1. monoclinic silver copper oxide AgCuO₂ (C2/m, No. 12), element: Li: the filling of voids (a learned potential's choice of filling) incorporated Li content x (atoms/f.u.) 1